Calculated properties

K2Li2AsBr (space group R3m), at 1 GPa / r2SCAN / calculated band gap 0.7 eV